First-principles data

crystal	symmetry	case	functional	remark	result
Si	Fd-3m	ordered alloy with As on 1 of 16 Si sites, neutral Si15As cell of symmetry F-43m, in shear on (111) along [11-2], other stresses relaxed	RPBE	-	τ_true(γ = 1.4%) 0.51 GPa; τ_true(γ = 3.5%) 1.18 GPa; τ_true(γ = 7%) 2.16 GPa; τ_true(γ = 10.5%) 3.05 GPa; τ_true(γ = 14%) 4.08 GPa; τ_true(γ = 17.5%) 5.08 GPa
CoSi2	Fm-3m	fluorite-type structure, in shear on (111) along [-1-12], other stresses relaxed	RPBE	-	τ_true(γ = 1.4%) 0.68 GPa; τ_true(γ = 3.5%) 1.64 GPa; τ_true(γ = 7%) 3.03 GPa; τ_true(γ = 10.5%) 4.14 GPa
GaN	P6_3mc	hexagonal wurtzite, shear plane (11-20), shear direction [0001], cell otherwise free to deform	DFT (PBEsol)	-	τ_true(γ = 1.4%) 1.28 GPa; τ_true(γ = 3.5%) 3.19 GPa; τ_true(γ = 7%) 6.35 GPa; τ_true(γ = 10.5%) 9.46 GPa; τ_true(γ = 14%) 12.5 GPa; τ_true(γ = 17.5%) 15.4 GPa
SiC	P6_3mc	4H, (0001)[1-100] shear, all other stress components relaxed	RPBE	-	τ_true(γ = 21%) 26.5 GPa; τ_true(γ = 24.5%) 28.7 GPa; τ_true(γ = 28%) 29.8 GPa; τ_true(γ = 28.9%) 29.7 GPa
Ge	Fd-3m	sheared along [110] on (001), cell otherwise free to relax	RPBE	-	τ_true(γ = 21%) 8.30 GPa; τ_true(γ = 24.5%) 8.80 GPa; τ_true(γ = 28%) 8.64 GPa; τ_true(γ = 31.5%) 7.76 GPa
InP	F-43m	sheared along [-1-12] on (111), cell otherwise free to relax	RPBE	-	τ_true(γ = 21%) 5.95 GPa; τ_true(γ = 24.5%) 6.72 GPa; τ_true(γ = 28%) 7.25 GPa
Nb	Im-3m	sheared along [-1-11] on (123), cell otherwise free to relax	RPBE	-	τ_true(γ = 1.4%) 0.39 GPa; τ_true(γ = 3.5%) 0.73 GPa; τ_true(γ = 7%) 1.93 GPa; τ_true(γ = 10.5%) 3.45 GPa; τ_true(γ = 14%) 4.80 GPa; τ_true(γ = 17.5%) 5.73 GPa
AlN	P63mc	ordered alloy with Y on 1 of 2 Al sites, wurtzite structure, neutral AlYN2 cell of symmetry P3m1, Y fills whole (0001) planes, in shear on (10-10) along [-12-10], other stresses relaxed	RPBE	-	τ_true(γ = 1.4%) 0.69 GPa; τ_true(γ = 3.5%) 1.71 GPa; τ_true(γ = 7%) 3.21 GPa; τ_true(γ = 10.5%) 4.34 GPa; τ_true(γ = 12.2%) 4.71 GPa; τ_true(γ = 14%) 4.93 GPa
Pt	Fm-3m	sheared along [1-10] on (111), cell otherwise free to relax	r2SCAN meta-GGA	a lower, probably false magnetic state was set aside; so low a stress is rough, and there may be a later peak; sensitive to the electronic smearing	τ_true(γ = 1.4%) 0.60 GPa; τ_true(γ = 2.4%) 0.97 GPa; τ_true(γ = 3%) 1.10 GPa; τ_true(γ = 3.5%) 1.20 GPa; τ_true(γ = 4.4%) 1.25 GPa; τ_true(γ = 5.2%) 1.20 GPa
MgO	Fm-3m	sheared along [1-10] on (111), cell otherwise free to relax	r2SCAN meta-GGA	-	τ_true(γ = 1.4%) 1.73 GPa; τ_true(γ = 3.5%) 4.29 GPa; τ_true(γ = 7%) 8.32 GPa; τ_true(γ = 10.5%) 11.9 GPa; τ_true(γ = 14%) 14.8 GPa
Ir	Fm-3m	sheared along [-1-12] on (111), cell otherwise free to relax	DFT (PBEsol)	-	τ_true(γ = 1.4%) 3.09 GPa; τ_true(γ = 3.5%) 7.83 GPa; τ_true(γ = 7%) 15.6 GPa; τ_true(γ = 10.5%) 22.6 GPa; τ_true(γ = 14%) 28.1 GPa
Ta	Im-3m	sheared along [001] on (110), cell otherwise free to relax	RPBE	past the first instability in r2SCAN	τ_true(γ = 17.5%) 9.94 GPa; τ_true(γ = 21%) 11.7 GPa; τ_true(γ = 24.5%) 13.3 GPa; τ_true(γ = 28%) 14.6 GPa; τ_true(γ = 31.5%) 14.8 GPa; τ_true(γ = 35%) 14.5 GPa
MoSi2	I4/mmm	C11b structure, under a constant hydrostatic pressure of 8 GPa, in shear on (110) along [1-11], other stresses relaxed, stress and strain counted from the hydrostatic state	r2SCAN meta-GGA	-	τ_true(γ = 21%) 32.9 GPa; τ_true(γ = 24.5%) 34.3 GPa; τ_true(γ = 28%) 33.9 GPa; τ_true(γ = 31.5%) 31.3 GPa
W	Im-3m	sheared along [11-1] on (123), cell otherwise free to relax	DFT (PBEsol)	-	τ_true(γ = 1.4%) 2.29 GPa; τ_true(γ = 3.5%) 5.69 GPa; τ_true(γ = 7%) 10.9 GPa; τ_true(γ = 10.5%) 15.1 GPa; τ_true(γ = 14%) 18.1 GPa; τ_true(γ = 17.5%) 19.9 GPa
Fe	Im-3m	sheared along [-1-11] on (112), cell otherwise free to relax	RPBE	functionals differ widely for this metal	τ_true(γ = 1.4%) 0.90 GPa; τ_true(γ = 3.5%) 2.09 GPa; τ_true(γ = 7%) 3.63 GPa; τ_true(γ = 10.5%) 4.88 GPa; τ_true(γ = 12.2%) 5.27 GPa; τ_true(γ = 14%) 5.28 GPa
BN	F-43m	in shear on (111) along [-1-12], other stresses relaxed	DFT (PBEsol)	-	τ_true(γ = 21%) 79.7 GPa; τ_true(γ = 24.5%) 89.6 GPa; τ_true(γ = 25.8%) 91.6 GPa; τ_true(γ = 26.2%) 91.8 GPa; τ_true(γ = 27.1%) 89.3 GPa